## Y6Sb5Se [C2/m], (010) surface, 12.8 Å film
MACE-MPA-0 (machine-learned potential) results
surface formation energy: 1.0 J m-2

## Nb2Ru3Ti (10-10) surface [P-3m1], t_film = 3.8 Å
vdW-DF3-opt2 results
remark: doubtful: it includes the strain energy of another functional's geometry
surface formation energy: 2.7 J m-2

## AlBiPt2Zr2 (110) surface [I-42d], t_film = 8.9 Å
PET-OMat-S+D3(BJ) (machine-learned potential) results
surface formation energy: 2.0 J m-2

## Ga2In3Mg4 (110) surface [C2/m], t_film = 8.0 Å
vdW-DF-C09 results
remark: doubtful: it includes the strain energy of another functional's geometry
surface formation energy: 0.8 J m-2